Calculated properties

Task: estimate the PET-OMat-S (machine-learned potential) result for Sc3CAs (Cmcm).
Answer: average volume per atom 17.4 Å³/atom

Task: estimate the AM05 result for a lutetium atom occupying a scandium lattice site in intermetallic ScRh4 (C2/m) (1/6 substitution).
Answer: mean density of states in a window of roughly ±0.4 eV centred on EF 1.093 states/eV per atom

Task: estimate the DFT-r2SCAN result for a (010) slab of Sc2CoSiGe (C2/m) (5.9-Å-thick slab).
Answer: average nearest-neighbor distance ⟨dNN⟩ 2.443 Å, slab thickness between the outermost nuclei 4.127 Å and minimum interatomic distance 2.136 Å

Task: estimate the DFT-PBEsol result for a (110) slab of hafnium zirconium nitride Hf3Zr2N4 (C2/m) (6.0-Å-thick slab).
Answer: work function Φ 3.54 eV

Task: estimate the DFT-PBEsol result for a copper atom occupying a rhodium lattice site (next to 6 Lu and 3 Sn) in intermetallic LuRhSn (P31m) (1/9 substitution).
Answer: substitution energy E_sub 0.84 eV

Task: estimate the DFT-PBEsol result for CaFeO2Br (C2/m).
Answer: mean density of states in a window of roughly ±0.4 eV centred on EF 0.411 states/eV per atom, spin polarisation near the Fermi level -48.73 % and highest spin moment of any atom 3.281 μB

Q: What does DFT-HSE06 give for the scandium nickel gallium germanide Sc2Ni4GaGe3 (P-4m2)?
A: The mean density of states in a window of roughly ±0.4 eV centred on EF is 0.442 states/eV per atom.

Q: What does DFT-PBEsol give for the strontium copper manganese germanide SrCuMnGe2 (I-4m2)?
A: The unit-cell parameter a is 4.203 Å, the length of lattice vector c is 10.44 Å, the crystal density is 6.326 g/cm^3, the average nearest-neighbor distance ⟨dNN⟩ is 2.619 Å and the minimum interatomic distance is 2.460 Å.

Task: estimate the DFT-PBEsol result for a (010) slab of lutetium oxide LuO2 (C2/m) (7.1-Å-thick slab).
Answer: conduction band minimum below the vacuum level 1.75 eV

Q: What does DFT-r2SCAN give for a (11-20) slab of gadolinium thallium selenide GdTlSe2 (R-3m) (4.1-Å-thick slab) (remark: doubtful: it includes the strain energy of another functional's geometry)?
A: The surface energy is 0.48 J/m2.

Q: What does DFT-r2SCAN give for a neutral fluorine-site vacancy in Li2RhO2F (P-3m1) (cell size N_atoms = 54)?
A: The avg. 1NN radial relaxation around the defect (+ outward, − inward) is 0.232 Å and the largest displacement of a host atom is 0.234 Å.

Q: What does HSE12+SOC give for a (100) slab of BaSO4 (Pnma) (8.8-Å-thick slab)?
A: The calculated VBM–CBM gap is 6.69 eV.